Crystal, Symmetry, System, Theory, Remark, Result
GaN, -, "H interstitial complexed with P incorporated on the N sublattice, charge 0, spin 1/2, about Cs symmetry, nucleus: H with 1 P at 1.69 Å, part of the defect and with the most spin", r²SCAN on HSE06 geometries, this charge is never the stable one, isotropic hyperfine constant a of the ¹H nucleus 723 MHz; ¹H dipolar hyperfine coupling T (A∥ = a_iso + 2T) 2.38 MHz; spin density integrated over the atom's Voronoi cell 0.354 electrons
a-SiO₂ (4.1 Si-CH₃/nm²), -, "etch step (*O)3Si(CH3) + HCl(g) → (*O)2SiCl(CH3) + *OH (HCl breaking the Si-O back bond), at the silicon atom originally bound to oxygen at 1.61, 1.64 and 1.66 Å and to carbon at 1.84 Å, with the 1.66 Å bond being cleaved, 1.45 nm² slab model", transition-state theory on rev-vdW-DF2//r²SCAN+rVV10, r2SCAN+rVV10 missed its lab check on barriers; may include the release of crowding strain; one patch of a glass that a learned potential made; one site of one small amorphous model, "log₁₀[r(1 Torr, 25 °C)/s⁻¹] for reaction from the gas phase (r per free site) -15.4; log₁₀[r(1 Torr, 250 °C)/s⁻¹] for reaction from the gas phase (r per free site) -7.9; log₁₀[r(1 Torr, 600 °C)/s⁻¹] for reaction from the gas phase (r per free site) -3.7; log10 k (k in s⁻¹, reaction from the adsorbed state, 25 °C) -11.7; log10 k (k in s⁻¹, reaction from the adsorbed state, 250 °C) -1.8; log10 k (k in s⁻¹, reaction from the adsorbed state, 600 °C) 3.4"
Si, Fd3̄m, "O interstitial at an extrinsic (111) SF, in the q = 0 charge state", HSE06 on r²SCAN geometries (VASP), not checked against measurements, energy of segregation to the preferred site within or next to the fault (negative when segregation is favored) -0.040 eV
layered hexagonal (held flat) ZnO with uncompensated vacancies on 2.08% of the O sites, -, "Zn₄₈O₄₇ supercell, cell shape and volume relaxed to zero stress", r²SCAN+rVV10, -, effective coordination number of Zn 4.3; average length of bonds to Zn 2.024 Å; effective coordination number of O 4.4; average length of bonds to O 2.022 Å
the gas-phase dissociation ZrH3Cl → ZrH2Cl + H, -, -, PBE0-D3(BJ)//ωB97X-D3(BJ), not checked against measurements; a structure keeps a stray imaginary mode, bond dissociation energy (BDE) at 0 K 2.92 eV
solid Cr(CO)6, -, "molecular crystal, space group Pnma, 4 formula units per primitive cell", rev-vdW-DF2, this method missed its lab check on differences between like compounds, zero-point energy contribution to the sublimation enthalpy -3.4 kJ mol⁻¹
OH-terminated amorphous HfO₂ (6.7 OH nm⁻²), -, "tetrakis(dimethylamido)hafnium adsorbed on a full inhibitor layer of (dimethylamino)trimethylsilane (bound by SiMe3(NMe2) + H* → SiC3H9* + C2H7N; 2.5 per nm²), less one molecule per cell,, slab cell with a surface area of 1.19 nm²", r²SCAN+rVV10, not checked against measurements; one patch of a glass that a learned potential made, non-dissociative adsorption energy (negative if bound) -1.04 eV
Bi(Hf) substitutional point defect at the 180° domain wall with (010) wall plane in FE orthorhombic Pca2_1 Hf₀.₅Zr₀.₅O₂, -, "with tetragonal displacements inverted across the wall and no slip of the polar layers, giving local Pbca order, alternating cation planes normal to c, charge state -1, defect occupying (0, 0, 0) in reduced coordinates of the nonpolar parent, 53 Å² of wall per defect", HSE06 on r²SCAN+rVV10 geometries, "not checked against measurements; uncorrected for its images' field, which can attract the wall", defect–domain-wall binding energy (positive = attractive) 0.076 eV; energy difference between the two domains (absolute value) 0.000 eV
adsorbed F atom (F_ad) on free-standing monolayer 1T-HfS₂, -, -, r²SCAN+rVV10+SOC, depends on the cell's size; the same atoms are lower as another defect; one charge is never the lowest in HSE06 (negative U); such values missed their lab check, "(0/+) charge transition level above the VBM -0.28 eV; (0/+) charge transition level below the CBM 1.84 eV; Fermi-level position of the +1/0 charge-state transition, with the vacuum level as zero -6.92 eV"
CoCp(CO)2 adsorbed on bare Ru(0001), -, "adsorbed as the whole molecule, 0.99 per square nanometre", rev-vdW-DF2, "the same calculation in r2SCAN+rVV10 missed its lab check; at best metastable, as a reacted form is lower in r2SCAN+rVV10", ΔE_ads (negative means binding) -3.41 eV
zinc-blende GeSi, F4̄3m, "Ni interstitial, ordered approximant, zero net defect charge", r2SCAN, "rough, as an atom is too loosely held to be harmonic", Ni–Si stretching force constant for the 3 nearest Si neighbors 3.7 eV/Å²; Ni–Ge stretching force constant for the 3 nearest Ge neighbors 3.2 eV/Å²
amorphous 1:3:2 indium-gallium-zinc oxide, -, "Ga atom (neighbours O at 1.79, 1.82 and 1.84 Å; nearest metal Ga at 2.67 Å; 1.87 Å from the defect) at an O vacancy (charge +1; the missing O was bonded to 2 Ga and 1 Zn; nearest metals Ga at 1.9 Å, Ga at 1.9 Å, Zn at 2.8 Å, Ga at 3.2 Å and Ga at 3.3 Å)", r2SCAN, not checked against measurements; a learned potential made the glass; this method's Ga and In couplings were 30 to 70% too small in two measured radicals; the isotropic part lacks core polarization; this form is never the stable one in HSE06, isotropic component of the ⁶⁹Ga hyperfine coupling tensor 589 MHz; principal value of A(⁶⁹Ga) with the smallest magnitude 531 MHz; principal value of A(⁶⁹Ga) with the second-largest magnitude 534 MHz; ⁶⁹Ga hyperfine tensor eigenvalue of greatest magnitude 702 MHz
amorphous In-Ga-Zn oxide (In:Ga:Zn = 2:3:1), -, "In atom (with a share of the trapped electrons; neighbours O at 2.08, 2.15 and 2.20 Å; nearest metal Ga at 2.75 Å; 1.77 Å from the defect) at an O vacancy (charge 0; the missing O was bonded to 1 In and 3 Ga; nearest metals In at 1.8 Å, Ga at 2.0 Å, Ga at 2.3 Å, Ga at 2.3 Å and Zn at 3.5 Å)", LAK ΔSCF on r²SCAN geometries, not checked against measurements; a learned potential made the glass, In 3d core-level shift (CLS) from the mean In binding energy in the pristine film -0.94 eV
"fluorinated α-Al2O3(0001), with 15.3 bridging F per nm²", -, "etch step *AlF3 + HCl(g) → *AlF3-Cl + H (on 1 O) (HCl splitting its H-Cl bond), 1.37 nm² cell", rev-vdW-DF2//r²SCAN+rVV10, not checked against measurements; a lower path may exist; a surface atom is also pulled from its site, "activation energy Ea, referenced to the adsorbed state 4.47 eV; saddle-point energy relative to the separated reactants 4.34 eV; overall energy barrier (largest energy rise from any state to any later state) 4.47 eV"
AsGa, -, "Sb incorporated on the Ga sublattice, defects of charge +2 at 1 × 10²⁰ cm⁻³, no scattering by free electrons or holes", PBEsol (partly with r²SCAN force constants) + T-matrix and Boltzmann transport, "the same calculation in r2SCAN missed its lab check on dopants that give free carriers; the defect's scattering is probably a little low; the change in the bonds probably reaches beyond the atoms calculated; from a small supercell, whose images affect the defect strongly", mode-averaged phonon-defect scattering rate at ν = 0.5 THz 0.015 ns⁻¹; mode-averaged phonon-defect scattering rate at ν = 1 THz 0.33 ns⁻¹; mode-averaged phonon-defect scattering rate at ν = 1.5 THz 3.2 ns⁻¹; mode-averaged phonon-defect scattering rate at ν = 2 THz 35 ns⁻¹; mode-averaged phonon-defect scattering rate at ν = 3 THz 20 ns⁻¹; mode-averaged phonon-defect scattering rate at ν = 4 THz 13 ns⁻¹
"Mo/Mo via interface, bcc (001) on both sides, with 28.5 O atoms/nm² at the interface", -, "bottom-to-top order, close-packed directions parallel", r²SCAN + Landauer transport, this method missed its lab check on sharp joins of pure metals; an idealized interface; a lower structure may exist, resistance–area product (RA) 10.6 fΩ m²; average reflection probability R 92.9 %; Landauer conductance per unit area 0.08773 ×10¹⁵ S/m²
reaction Mo((CH3)3CN)(N(CH3)2)2* → Mo(N(CH3)2)2* + (CH3)3CN* on Mo/N-terminated β-Mo2N(001), -, -, harmonic transition-state theory on optB88-vdW//rev-vdW-DF2, "the same calculation in rev-vdW-DF2 missed its lab check on barriers; the program warned about an electronic state; the barrier may be too low, as DFT didn't follow the whole path", log10 k_fwd (s⁻¹) at 200 °C 2.8; log10 k_fwd (s⁻¹) at 300 °C 4.6; log10 k_fwd (s⁻¹) at 400 °C 5.9; log10 of the backward rate constant in site⁻¹ s⁻¹ at 300 °C and unit coverages 3.2
wurtzite Al0.75Sc0.25N with P on 4.17% of the anion sites, -, "stress-free, one quasi-random Al36Sc12P2N46 cell", HSE06, the same calculation in r2SCAN+rVV10 missed its lab check, kt^2 12.8 %
gas-phase reaction Hf(CH3O)(MeCp)2(CH3) + cyclo[OSiH2OSiH2] → Hf(OSiH2OSiH2OCH3)(MeCp)2(CH3), -, second reactant: a molecular model of a siloxane ring of two Si; surface modeled: silica, ωB97X-D3(BJ), -, net atomic charge of Hf in the product from Hirshfeld population analysis 0.58 e; net atomic charge on the product's reaction-site Si from Hirshfeld population analysis 0.46 e
Sb on In's site beside a vacancy of Se in free-standing monolayer InSe, -, -, rev-vdW-DF2, such values missed their lab check, "(+/2+) charge transition level above the VBM -0.11 eV; (+/2+) charge transition level below the CBM 1.57 eV; Fermi-level position of the +2/+1 charge-state transition, with the vacuum level as zero -6.27 eV; (0/+) charge transition level above the VBM 0.44 eV; (0/+) charge transition level below the CBM 1.03 eV; Fermi-level position of the +1/0 charge-state transition, with the vacuum level as zero -5.72 eV"
BBB* ⟶ B2* + B* at the Al-terminated (110) facet of γ-phase TiAl, -, -, rev-vdW-DF2, not checked against measurements, ΔE_rxn (species adsorbed separately) 0.79 eV
SiC, P63mc, "interstitial C at the C core of the basal 90° Shockley partial, 4H polytype, Burgers vector 1/3⟨1-100⟩, line along ⟨11-20⟩, glide plane (0001), core structure: glide set, with the double-period reconstruction, one defect per 12.3 Å of line", HSE06 on r²SCAN geometries, the same calculation in r2SCAN missed its lab check in Si, "segregation energy to the dislocation for charge state 0, sign chosen so that positive means attraction 5.49 eV; segregation energy to the dislocation for charge state -1, sign chosen so that positive means attraction 5.94 eV"
MoOF₄(s), -, "polymeric chains, space group P21/c, 8 formula units in the primitive cell", r²SCAN+rVV10//rev-vdW-DF2, the same calculation in rev-vdW-DF2 missed its lab check on differences between like compounds; melting and decomposition are ignored, base-10 logarithm of the vapor pressure in Pa at -75 °C -6.3; base-10 logarithm of the vapor pressure in Pa at -25 °C -2.1; base-10 logarithm of the vapor pressure in Pa at 25 °C 0.7; temperature at which the vapour pressure of the solid reaches 1 Torr 334 K
gas-phase dissociative ionization e⁻ + SiF4(thf) → SiF4 + THF⁺ + 2 e⁻, -, thf: tetrahydrofuran, PBE0-D3(BJ)//ωB97X-D3(BJ), not checked against measurements, thermochemical threshold at 0 K 9.26 eV